Relaxed structures from a DFT study of randomly placed Mg atoms on Cu sites in Cu (Fm-3m); 25.0 per 100 lattice sites

They can include metastable forms, forms that only their symmetry keeps from distorting, and reference structures, such as a clean host or a free molecule. Many lattices were held, and may come from another functional. Learned potentials proposed many of the starting structures, and made any amorphous part.

A periodic cell (156 Cu and 52 Mg atoms), relaxed in PBEsol with the lattice free:
208
Lattice="3.2681 -9.7331 9.7747 3.557 -8.2073 -12.2646 11.5709 5.8219 -0.0688" pbc="T T T"
Cu 12.085 -4.532 -10.555
Cu 10.21 -6.186 -10.462
Cu 8.615 -4.297 -10.362
Cu 5.087 -8.189 -10.308
Mg 6.875 -6.295 -10.282
Cu 14.916 -4.108 -10.248
Cu 13.189 -2.302 -10.151
Cu 12.107 -6.213 -8.694
Cu 10.504 -4.43 -8.616
Cu 6.886 -4.23 -8.553
Mg 10.337 -8.146 -8.538
Cu 5.096 -6.27 -8.486
Cu 8.664 -6.161 -8.457
Cu 8.851 -2.547 -8.508
Cu 5.15 -10.044 -8.396
Cu 3.468 -8.173 -8.381
Cu 6.899 -8.178 -8.428
Cu 14.896 -5.968 -8.373
Cu 13.164 -3.998 -8.325
Cu 13.362 -0.515 -8.237
Cu 11.396 -2.158 -8.077
Cu 8.913 -4.323 -6.783
Cu 8.629 -11.969 -6.737
Cu 6.954 -10.071 -6.662
Cu 5.192 -11.903 -6.586
Mg 10.472 -10.122 -6.567
Cu 5.229 -8.233 -6.621
Cu 12.195 -8.153 -6.631
Cu 8.519 -8.119 -6.552
Cu 3.654 -6.375 -6.555
Mg 6.814 -5.942 -6.566
Cu 13.209 -5.778 -6.558
Cu 15.054 -4.158 -6.568
Cu 13.394 -2.262 -6.486
Mg 14.779 -7.999 -6.389
Mg 10.483 -6.281 -6.383
Mg 7.115 -2.62 -6.392
Cu 2.03 -4.506 -6.311
Cu 4.768 -4.049 -6.29
Cu 11.471 -3.888 -6.345
Cu 11.659 -0.332 -6.31
Cu 9.7 -1.973 -6.142
Cu 7.064 -11.98 -4.953
Cu 5.34 -10.163 -4.774
Cu 15.064 -5.972 -4.797
Cu 15.149 -10.143 -4.651
Cu 13.35 -3.937 -4.691
Cu 13.65 -0.592 -4.693
Mg 16.952 -8.134 -4.631
Cu 11.613 -2.115 -4.6
Cu 9.885 -12.19 -4.454
Mg 8.554 -9.909 -4.504
Cu 13.169 -8.7 -4.466
Cu 3.77 -8.269 -4.527
Cu 10.592 -8.262 -4.47
Cu 8.658 -6.54 -4.546
Mg 6.548 -7.894 -4.445
Cu 6.975 -4.409 -4.369
Cu 5.463 -2.379 -4.422
Cu 12.063 1.181 -4.354
Cu 8.11 -14.122 -4.321
Cu 11.674 -10.585 -4.347
Mg 4.685 -5.758 -4.339
Mg 9.677 -4.074 -4.265
Cu 10 -0.221 -4.258
Mg 12.47 -6.267 -4.18
Mg 3.019 -3.411 -4.171
Cu 8 -1.825 -4.106
Cu 5.473 -11.968 -3.088
Mg 13.261 -2.207 -2.659
Cu 13.55 -14.152 -2.619
Mg 13.619 -10.481 -2.644
Mg 15.004 -4.624 -2.604
Cu 15.294 -12.444 -2.496
Cu 11.847 -12.288 -2.483
Mg 8.129 -11.973 -2.515
Cu 8.596 -8.336 -2.471
Mg 14.972 -7.836 -2.518
Mg 10.266 -6.444 -2.476
Cu 2.727 -5.4 -2.503
Mg 9.957 -13.95 -2.419
Cu 18.097 -12.021 -2.396
Cu 10.298 -10.265 -2.364
Cu 16.409 -10.189 -2.415
Mg 10.33 1.98 -2.378
Cu 8.241 -16 -2.344
Mg 6.26 -9.619 -2.27
Cu 12.032 -8.425 -2.304
Cu 11.763 -4.249 -2.256
Mg 10.154 -2.067 -2.317
Cu 11.845 -0.049 -2.303
Cu 6.524 -14.183 -2.241
Cu 1.446 -3.378 -2.152
Cu 7.698 -3.336 -2.243
Cu 6.098 -1.556 -2.214
Mg 8.271 -0.022 -2.203
Mg 7.308 -5.972 -2.146
Mg 5.085 -4.038 -2.061
Cu 4.66 0.372 -1.958
Mg 4.421 -7.344 -1.871
Cu 3.44 -1.788 -1.842
Cu 13.065 -6.239 -1.706
Cu 13.711 -12.44 -0.669
Mg 6.123 -12.069 -0.6
Cu 6.608 -16.048 -0.463
Cu 10.147 -12.101 -0.478
Cu 12.096 -10.546 -0.515
Mg 9.436 -4.231 -0.48
Cu 8.241 -14.007 -0.426
Mg 8.462 -9.944 -0.404
Cu 10.225 -0.126 -0.396
Cu 10.657 -8.678 -0.282
Cu 16.514 -8.428 -0.305
Cu 8.908 -7.042 -0.308
Cu 11.589 -2.34 -0.258
Mg 13.452 -0.526 -0.33
Mg 14.721 -10.14 -0.155
Cu 14.99 -6.383 -0.213
Mg 13.576 -4.048 -0.167
Cu 8.072 -1.933 -0.226
Cu 11.826 1.812 -0.176
Cu 8.491 1.963 -0.249
Mg 6.459 0.235 -0.14
Cu 4.926 2.155 -0.055
Cu 10.178 3.725 -0.14
Cu 4.752 -9.923 -0.044
Cu 13.149 -8.145 -0.032
Mg 2.962 -3.817 0.034
Mg 11.38 -6.269 0.08
Cu 6.818 -4.159 0.063
Mg 5.136 -2.092 0.148
Cu 1.417 -1.744 0.089
Cu 3.349 0.011 0.125
Mg 6.532 -7.761 0.245
Cu 4.863 -5.68 0.267
Cu 3.686 -7.853 0.581
Cu 6.689 -14.201 1.461
Mg 8.243 -12.038 1.504
Cu 10.512 -10.426 1.518
Cu 9.942 -1.977 1.475
Mg 8.55 0.075 1.584
Cu 8.881 -8.624 1.693
Cu 14.983 -8.307 1.747
Cu 13.151 -2.301 1.741
Cu 10.248 1.97 1.675
Cu 6.544 -9.907 1.764
Mg 11.769 -0.09 1.782
Mg 5.024 -12.041 1.908
Cu 12.964 -9.879 1.879
Mg 11.281 -4.073 1.924
Mg 13.466 -6.23 2.002
Cu 6.714 -5.702 2.022
Cu 5.008 -3.888 2.035
Cu 8.415 -3.773 1.966
Cu 6.827 -1.953 2.011
Cu 3.207 -1.854 1.979
Cu 5.004 -0.062 1.971
Cu 11.339 -8.017 2.114
Mg 9.29 -6.156 2.135
Cu 3.131 -5.704 2.078
Cu 15.08 -3.989 2.066
Cu 1.434 -3.639 2.123
Cu 5.126 -7.676 2.383
Cu 8.843 -10.224 3.527
Cu 10.04 0.142 3.639
Cu 6.808 -11.568 3.698
Mg 7.167 -8.169 3.657
Cu 13.177 -4.175 3.684
Cu 4.997 -1.937 3.725
Cu 8.707 -1.908 3.702
Mg 3.088 -7.669 3.8
Cu 11.454 -6.065 3.773
Cu 3.285 -3.819 3.799
Cu 6.832 -3.747 3.808
Cu 11.32 -9.77 3.905
Cu 13.273 -8.108 3.86
Cu 5.177 -5.723 3.902
Mg 11.483 -2.048 3.922
Cu 5.089 -9.808 3.957
Cu 13.059 0.265 3.996
Cu 9.692 -7.822 4.08
Cu 9.736 -4.131 4.107
Mg 15.24 -6.259 4.322
Cu 7.94 -5.836 4.313
Cu 7.229 -10.082 5.598
Cu 12.992 -5.954 5.611
Cu 3.448 -5.705 5.644
Cu 11.536 -7.913 5.683
Cu 9.606 -9.57 5.818
Cu 11.632 -3.936 5.757
Mg 14.506 -3.86 5.82
Cu 13.218 -1.699 5.841
Mg 5.189 -7.99 5.908
Cu 9.981 -5.926 5.856
Cu 9.756 -2.217 5.966
Cu 8.026 -7.6 6.088
Cu 8.191 -4.121 6.055
Cu 5.104 -10.929 6.212
Cu 6.321 -5.756 6.161
Cu 9.908 -7.672 7.702
Cu 11.689 -5.957 7.723
Cu 14.786 -5.46 7.749
Cu 10.063 -4.094 7.74
Cu 12.975 -3.861 7.834
Cu 8.217 -5.798 7.861
Cu 3.105 -7.941 7.998
Cu 6.389 -7.569 8.089
Cu 4.936 -9.575 8.186

A periodic cell (156 Cu and 52 Mg atoms), relaxed in PBEsol with the lattice free:
208
Lattice="3.7403 -7.5209 -11.0918 -11.1888 3.7703 -7.3902 7.4571 11.283 -3.7062" pbc="T T T"
Mg -0.061 7.529 -22.009
Mg -1.97 3.69 -20.582
Cu 0.002 5.603 -20.297
Cu -3.823 0.006 -18.542
Mg -1.93 5.61 -18.518
Cu 5.503 5.653 -18.51
Mg -5.779 -1.763 -18.368
Cu -3.829 3.722 -18.4
Mg 0.136 3.667 -18.413
Cu 1.836 5.71 -18.419
Cu -0.013 7.541 -18.437
Mg -2.026 1.787 -18.342
Cu -1.735 -0.077 -16.585
Cu -3.892 1.717 -16.575
Cu 0.115 1.762 -16.555
Cu 3.856 1.853 -16.599
Cu -1.875 3.759 -16.61
Cu -3.781 5.648 -16.646
Cu -1.932 7.511 -16.597
Cu 1.878 7.657 -16.556
Cu -0.005 9.365 -16.621
Cu -5.679 -3.78 -16.474
Mg -3.733 -1.639 -16.527
Cu 2.06 0.005 -16.534
Cu -5.767 0.081 -16.53
Mg 5.712 3.779 -16.496
Mg 0.034 5.767 -16.466
Cu -7.484 -1.861 -16.402
Mg 1.973 3.623 -16.395
Mg 3.662 5.687 -16.371
Mg -1.999 9.469 -14.955
Mg -3.849 3.79 -14.88
Cu -3.802 7.458 -14.854
Mg -3.748 -3.688 -14.754
Cu 0.151 -0.02 -14.755
Cu 3.799 0.082 -14.755
Mg -1.812 1.725 -14.813
Cu 1.935 1.756 -14.76
Cu 5.615 1.772 -14.76
Cu -5.643 1.86 -14.799
Cu -0.093 3.671 -14.795
Cu -1.965 5.628 -14.843
Cu 1.924 9.438 -14.845
Mg 0.124 -3.989 -14.709
Cu 2.12 -1.856 -14.725
Cu -5.671 -1.84 -14.704
Cu -1.807 -1.755 -14.696
Cu -3.834 0.008 -14.656
Cu 3.85 3.625 -14.658
Cu 0.044 7.577 -14.74
Cu 3.677 7.675 -14.651
Cu -7.39 0.024 -14.642
Cu 1.813 5.752 -14.634
Cu 7.483 3.796 -14.546
Cu 5.669 5.683 -14.493
Cu -1.935 7.433 -13.193
Cu -0.114 5.549 -13.131
Cu 3.672 5.659 -13.065
Mg 0.118 9.479 -13.092
Cu -1.911 11.27 -13.065
Cu 7.32 1.794 -12.982
Cu -7.306 1.92 -13.005
Mg 1.877 3.646 -12.98
Cu 5.573 3.673 -12.977
Cu -1.874 3.781 -13.013
Cu -3.799 5.575 -13.028
Cu -5.533 7.578 -13.04
Cu 5.611 7.762 -13.023
Cu -3.707 9.395 -12.977
Cu -3.721 -1.773 -12.884
Cu -5.643 -0.074 -12.899
Cu 5.603 -0.088 -12.859
Cu 0.014 1.815 -12.93
Cu 3.918 1.815 -12.887
Cu -5.636 3.786 -12.877
Cu 9.323 3.826 -12.867
Cu 7.592 5.713 -12.948
Cu 1.891 7.527 -12.926
Cu 3.613 9.444 -12.893
Cu 2.014 -3.778 -12.842
Mg 0.147 -1.808 -12.825
Cu 3.691 -1.804 -12.808
Cu -1.845 -0.061 -12.845
Mg 2.013 0.155 -12.807
Mg -3.911 1.818 -12.827
Mg -1.855 -3.686 -12.653
Cu 0.008 -5.486 -12.599
Mg 5.519 5.778 -11.379
Cu -1.827 9.371 -11.397
Mg -9.25 1.75 -11.335
Mg -0.146 7.315 -11.325
Cu -7.373 0.017 -11.194
Cu 3.807 3.629 -11.151
Cu -1.866 5.413 -11.182
Cu 1.925 5.587 -11.244
Mg -3.617 7.377 -11.228
Cu 3.651 7.574 -11.213
Mg -0.123 11.441 -11.164
Cu 5.624 1.822 -11.076
Mg -1.762 1.95 -11.108
Cu -7.479 3.688 -11.143
Cu -3.757 3.812 -11.136
Cu 0.056 3.815 -11.128
Mg 7.372 3.783 -11.125
Cu -5.48 5.634 -11.089
Cu 7.401 7.541 -11.127
Cu -5.616 9.233 -11.139
Cu 1.813 9.488 -11.142
Cu -3.516 11.293 -11.07
Cu 1.962 -5.513 -10.98
Cu 3.677 -3.632 -10.99
Cu 5.583 -1.891 -11.029
Cu 1.953 -1.832 -10.952
Cu -1.886 -1.719 -10.979
Cu -3.762 -0.043 -11.033
Cu 3.805 0.02 -10.99
Cu -5.682 1.872 -11.019
Cu 9.32 5.552 -10.978
Cu -1.934 13.217 -10.993
Cu 0.112 -3.653 -10.918
Cu 0.079 0.025 -10.923
Cu 1.879 1.895 -10.906
Mg -7.479 5.657 -9.494
Cu -3.706 1.973 -9.355
Cu -5.569 3.742 -9.398
Mg -3.412 9.387 -9.41
Cu 3.587 9.366 -9.39
Cu 5.557 0.016 -9.278
Cu -5.501 0.088 -9.295
Cu -7.555 1.908 -9.345
Cu 3.818 1.924 -9.284
Cu -9.383 3.827 -9.339
Cu -1.837 3.79 -9.271
Cu 1.836 3.803 -9.348
Cu 0.04 5.516 -9.295
Mg 3.746 5.469 -9.296
Cu -3.638 5.57 -9.3
Cu 7.307 5.694 -9.345
Cu -1.717 7.26 -9.297
Mg 1.765 7.477 -9.322
Cu 5.497 7.465 -9.342
Cu -5.611 7.577 -9.322
Cu 1.717 11.268 -9.27
Cu 3.79 -1.786 -9.196
Cu 1.934 -0.035 -9.235
Cu 0.006 1.949 -9.225
Cu 5.607 3.691 -9.221
Mg -0.211 9.443 -9.214
Cu 0.059 -1.829 -9.142
Cu -1.826 11.498 -9.149
Cu -0.009 13.172 -9.136
Mg 1.955 -3.703 -9.035
Mg -1.904 -0.036 -9.035
Mg 5.58 9.428 -7.712
Mg 3.654 11.446 -7.689
Cu 7.347 7.534 -7.586
Mg 1.916 1.923 -7.531
Cu -1.827 2.009 -7.505
Cu -3.6 3.821 -7.483
Cu 0.01 3.786 -7.478
Mg -5.526 5.622 -7.503
Cu -1.766 5.563 -7.468
Cu 0.119 0.006 -7.382
Cu 3.87 0.012 -7.436
Cu 5.533 1.929 -7.44
Mg -5.425 1.962 -7.41
Mg -7.595 3.643 -7.354
Cu 3.765 3.787 -7.389
Cu 1.79 5.533 -7.352
Cu 5.69 5.6 -7.436
Cu -0.032 7.441 -7.373
Mg -3.476 7.531 -7.41
Cu 1.809 9.45 -7.396
Cu -1.939 -1.981 -7.319
Cu 2.007 -1.753 -7.343
Cu -3.831 -0.041 -7.311
Mg 3.64 7.491 -7.315
Cu -0.015 11.35 -7.341
Cu -1.699 9.364 -7.202
Cu 1.831 -3.779 -5.794
Cu 0.039 -1.899 -5.782
Cu -1.836 0.105 -5.842
Cu 2.017 0.036 -5.657
Cu -3.543 2.02 -5.717
Cu 0.007 1.965 -5.734
Cu -1.746 3.743 -5.654
Cu 1.783 3.771 -5.582
Cu 3.724 5.506 -5.621
Cu -0.089 5.608 -5.638
Cu 1.753 7.553 -5.627
Cu -5.536 3.77 -5.47
Mg 7.532 9.358 -5.518
Mg 5.387 11.425 -5.479
Mg 3.823 1.951 -5.448
Mg -3.541 5.598 -5.411
Mg 5.625 7.385 -5.371
Cu 3.713 9.358 -5.447
Mg 0.082 0.141 -3.96
Cu -1.761 1.857 -3.849
Cu 1.777 2.003 -3.827
Cu -0.12 3.706 -3.794
Cu 3.733 3.876 -3.752
Mg 1.745 5.711 -3.849
Cu 3.564 7.486 -3.792
Cu 5.468 9.478 -3.609
Cu -0.061 1.872 -1.902
Mg 1.678 3.842 -1.899
Cu 3.646 5.605 -1.878

A periodic cell (156 Cu and 52 Mg atoms), relaxed in PBEsol with the lattice free:
208
Lattice="-0.0108 7.457 11.1415 0.0174 -11.2043 7.4402 14.9527 -0.0228 0.0008" pbc="T T T"
Cu 3.584 0.014 0.039
Cu 11.308 -0.005 0.032
Cu 0.061 -0.013 0.132
Cu 7.529 0.006 0.092
Cu 3.737 -1.874 1.794
Cu 7.566 -1.898 1.795
Mg 11.289 -1.922 1.792
Cu 14.914 -1.935 1.832
Mg 5.613 -0.129 1.824
Cu 1.858 0.027 1.888
Cu 9.365 0.001 1.88
Cu 13.083 -0.039 1.856
Mg 1.937 -2.022 3.532
Cu 0.022 -3.776 3.605
Cu 3.682 -3.776 3.595
Cu 7.463 -3.645 3.592
Mg 14.833 0.052 3.622
Cu 1.827 -5.491 3.693
Cu 5.522 -2.015 3.746
Cu 13.07 -2.01 3.716
Cu 3.77 -0.094 3.662
Cu 11.312 -0.044 3.748
Cu 13.065 1.864 3.73
Cu 9.532 -5.472 3.763
Mg 13.107 -5.501 3.785
Cu 11.277 -3.727 3.814
Cu 9.412 1.703 3.829
Cu 1.865 1.935 3.787
Cu 5.607 1.947 3.771
Mg 9.403 -1.926 3.862
Mg 7.467 0.01 3.872
Mg 7.562 -5.459 5.442
Cu 5.437 -0.052 5.41
Cu 3.782 1.958 5.407
Mg 5.532 -7.686 5.542
Cu 9.443 -7.439 5.547
Cu 3.675 -5.532 5.544
Cu 7.335 -2.083 5.505
Cu 3.751 -2.049 5.546
Mg 2.019 -0.03 5.492
Cu 11.234 1.838 5.481
Cu 0.011 1.874 5.548
Cu 13.183 -7.49 5.647
Cu 11.256 -5.667 5.625
Cu 0.058 -5.512 5.639
Cu 1.919 -3.804 5.567
Cu 5.493 -3.796 5.58
Cu 9.524 -3.743 5.65
Mg 14.859 -2.162 5.582
Cu 11.352 -1.873 5.645
Cu 9.488 0.003 5.64
Cu 13.044 -0.042 5.552
Cu 7.432 1.963 5.571
Cu 1.77 -7.422 5.672
Cu 12.987 -3.829 5.758
Mg 7.358 -0.145 7.24
Cu 5.489 1.971 7.24
Cu 3.722 3.904 7.226
Cu 9.423 -1.862 7.338
Cu 9.298 1.85 7.328
Cu 0.029 3.815 7.345
Cu 7.457 3.757 7.254
Cu 13.114 -5.724 7.392
Cu 5.561 -5.554 7.408
Cu 1.844 -5.539 7.449
Cu 3.688 -3.819 7.433
Cu 11.23 -3.737 7.448
Cu 1.954 -2.018 7.441
Cu 5.519 -2.047 7.398
Cu 13.064 -1.88 7.445
Cu 11.214 0.079 7.363
Mg 13.155 1.884 7.394
Mg 1.951 2.04 7.369
Mg 11.091 3.652 7.35
Cu 1.768 -9.341 7.461
Mg 9.503 -9.338 7.471
Mg 13.183 -9.344 7.516
Cu 11.339 -7.487 7.469
Cu 0.066 -7.395 7.472
Mg 3.647 -7.373 7.454
Cu 0.079 -3.813 7.464
Mg 7.552 -3.638 7.539
Mg 0.001 -0.12 7.506
Mg 3.941 -0.099 7.454
Cu 5.588 -9.348 7.59
Mg 7.372 -7.485 7.568
Mg 9.565 -5.644 7.562
Mg 13.158 -3.896 9.212
Mg 11.217 -1.787 9.212
Cu 13.027 0.013 9.219
Cu 9.327 0.067 9.182
Cu 11.231 1.82 9.228
Mg 7.339 1.943 9.162
Mg 5.272 3.77 9.234
Cu 9.333 3.78 9.23
Cu 0.119 -9.26 9.29
Cu 1.841 -7.399 9.318
Cu 13.09 -7.416 9.317
Cu 0.09 -5.622 9.255
Cu 1.892 -3.796 9.282
Cu 0.062 -2.038 9.272
Cu 7.421 -1.796 9.336
Cu 0.029 1.972 9.329
Cu 13.177 3.678 9.306
Mg 7.413 5.481 9.276
Mg 11.394 5.555 9.342
Mg 14.903 5.65 9.281
Cu 3.65 5.786 9.272
Cu 11.314 -9.452 9.436
Mg 3.666 -9.308 9.437
Cu 7.44 -9.339 9.428
Cu 5.548 -7.38 9.417
Cu 3.639 -5.616 9.37
Cu 7.439 -5.621 9.414
Mg 5.49 -3.809 9.387
Cu 9.392 -3.78 9.382
Cu 3.713 -2 9.38
Cu 5.562 -0.15 9.353
Cu 3.838 1.737 9.444
Mg 2.026 3.822 9.391
Cu 11.304 -5.682 9.469
Mg 1.962 -0.111 9.458
Mg 9.449 -7.566 9.661
Cu 13.171 -2.061 11.029
Cu 9.265 -5.532 11.131
Cu 0.052 -3.831 11.147
Cu 7.399 -3.776 11.118
Cu 11.254 -3.775 11.076
Cu 1.833 -2.107 11.137
Mg 9.284 -1.84 11.114
Mg 14.679 -0.047 11.091
Cu 11.406 0.078 11.109
Cu 1.862 1.905 11.094
Cu 13.063 1.95 11.096
Mg 9.459 2.028 11.064
Cu 11.356 3.718 11.073
Cu 5.49 5.589 11.096
Cu 11.415 -7.551 11.226
Mg 0.022 -7.454 11.16
Cu 7.36 -7.46 11.196
Cu 3.675 -7.344 11.198
Cu 5.543 -5.649 11.223
Cu 13.209 -5.62 11.16
Cu 1.865 -5.541 11.158
Cu 3.657 -3.809 11.206
Cu 5.521 -1.965 11.227
Cu 3.885 -0.076 11.16
Cu 7.402 3.726 11.217
Cu 14.937 3.706 11.161
Cu 9.323 5.467 11.207
Cu 13.196 5.63 11.196
Mg 7.228 0.034 11.326
Cu 3.713 3.768 11.304
Cu 1.855 5.643 11.284
Cu 5.512 1.953 11.355
Cu 9.291 -7.481 12.806
Mg 1.876 -0.103 12.769
Mg 11.304 -5.604 12.879
Cu 5.561 -3.823 12.939
Cu 3.673 -2.042 12.945
Cu 0 1.899 12.92
Cu 3.582 1.876 12.904
Cu 1.793 3.638 12.877
Cu 13.186 3.736 12.937
Cu 5.614 3.923 12.928
Cu 13.175 -7.479 13
Cu 1.903 -7.355 12.968
Cu 5.562 -7.412 12.984
Cu 0.074 -5.577 13.047
Cu 7.383 -5.648 12.966
Cu 3.686 -5.523 12.974
Cu 13.247 -3.868 12.964
Cu 1.803 -3.765 13.019
Mg 9.22 -3.846 13.043
Cu 7.323 -2.036 12.969
Cu 14.866 -2.001 12.959
Mg 11.593 -1.945 12.976
Cu 13.04 0.141 13.049
Cu 7.539 2.024 13.03
Cu 11.371 2.078 12.987
Cu 5.339 -0.107 13.073
Mg 9.671 0.209 13.086
Cu 9.392 3.69 13.061
Mg 5.477 2.011 14.624
Cu 5.486 -2.003 14.699
Mg 7.416 -0.106 14.663
Cu 9.263 -5.699 14.779
Cu 13.18 -5.662 14.779
Cu 1.898 -5.545 14.815
Cu 5.527 -5.536 14.759
Cu 3.666 -3.745 14.813
Cu 7.341 -3.75 14.836
Cu 14.918 -3.737 14.843
Cu 1.801 -2.071 14.847
Cu 11.415 -3.816 14.874
Mg 9.468 -1.895 14.95
Mg 0.047 -0.079 14.886
Mg 3.489 -0.113 14.908
Cu 13.178 -1.932 14.98
Cu 11.394 -0.028 15.021
Mg 9.389 -3.873 16.722
Cu 13.145 -3.694 16.736
Cu 11.373 -1.888 16.723
Cu 1.833 -3.767 16.755
Mg 5.518 -3.594 16.782
Cu 0.092 -1.959 16.765
Cu 3.483 -1.955 16.794
Cu 7.524 -1.93 16.756
